r2SCAN predicts that KRb₃Tl₂I₆ (C2, no. 5) (remark: doubtful) has a hole effective mass (harmonic mean over directions) of 1.095 m0.
PBEsol gives WC-type hafnium monosulfide ((112̄0) biaxial strain, ε = -2.4%) a volume of 16.2 Å³/atom.
r2SCAN+D3(BJ) gives bismuth telluride bromide (P6₃mc, no. 186) a calculated E_g^dir of 1.462 eV. Experiment gives BiTeBr (P3m1) a smallest direct gap of 0.5 eV (295 K, absorption edge).
HSE06 predicts that In₃AlSb₂As₂ (C2, no. 5) (under 1 GPa) has a volume of 29.5 Å³/atom.
r2SCAN gives lanthanum pyrosilicate (C2/m, no. 12) a calculated VBM–CBM gap of 5.09 eV.
r2SCAN predicts that RuPb (Pm3̄m, no. 221) (lattice parameters set to RuSn values) has a mean nearest-neighbor separation of 2.779 angstrom and a Pb-site bond length averaged over the 8 nearest neighbours of 2.779 angstrom.
AK13 gives Li₂Be₂PBi (P4mm, no. 99) (remark: doubtful) a mean electronic dielectric constant ε_∞ of 9.074 and an orientationally averaged refractive index in the long-wavelength limit of 3.012.
MACE-MPA-0 (machine-learned potential) gives NaAlSnO₄ (I4̄, no. 82) a C44 of 27.10 GPa, a Poisson's ratio (Hill) of 0.272, a longitudinal sound velocity v_l (polycrystalline) of 4.596 km/s, a speed of sound (shear waves, polycrystal) of 2.570 km/s and a Debye temperature from elastic wave velocities of 336.2 K.
r2SCAN+SOC gives HfMo₃Ga₂C₂ (P3m1, no. 156) a near-Fermi-level density of states (DOS, window half-width ≈ 0.2 eV) of 0.426 states/eV per atom.
PBEsol predicts that BaCaIrGa (R3m, no. 160) has a near-Fermi-level density of states (DOS, window half-width ≈ 0.2 eV) of 0.805 states/eV per atom, a shear modulus (VRH average) of 8.11 GPa, a VRH Young's modulus of 22.05 GPa, a C11 of 66.70 GPa, a C12 of 47.61 GPa and a C13 of 10.93 GPa.
LAK gives Heusler MnCo₂Si (Fm3̄m, no. 225) (under biaxial strain of +1% in the (001) plane, other dimensions fixed) a near-Fermi-level density of states (DOS, window half-width ≈ 0.2 eV) of 0.285 states/eV per atom, an average Fermi velocity of 5.771 10⁵ m/s, a spin polarisation of the electronic states near the Fermi level of 81.82 % and a maximum spin magnetic moment on a single atom of 3.235 μB. In the lab, unstrained MnCo2Si (Heusler, Fm-3m) shows an ordered moment of 3.57 μB (for Mn).
MACE-MPA-0 (machine-learned potential) gives Cd₃SnTe₄ (R3̄m, no. 166) (lattice parameters set to Pb₃SnTe₄ values) a lowest zone-centre optic mode frequency (negative when imaginary) of -63.16 cm⁻¹.
r2SCAN predicts that TaTiGe (P6̄2m, no. 189) (lattice parameters set to ZrTiGe values) (remark: doubtful) has a bulk resistivity at room temperature of 225.6 μΩ cm.
HSE06 gives FePd₃ (R3̄m, no. 166) a near-Fermi-level density of states (DOS, window half-width ≈ 0.4 eV) of 0.373 states/eV per atom, a spin polarisation of the electronic states near the Fermi level of -36.61 % and a maximum spin magnetic moment on a single atom of 3.846 μB. When FePd3 (Cu3Au type, Pm-3m) is measured, the ordered moment is 2.7 μB (for Fe).
HSE06+D3(BJ) gives PtS2Cl6 (P-1) (at 8 GPa) a volume of 19.4 Å³/atom.
HSE06 predicts that Ba2HoSbO6 (Fm-3m) (-4.5% biaxial strain in the (001) plane) (remark: not the ground state) has a net magnetic moment μ of 0.40 μB per atom.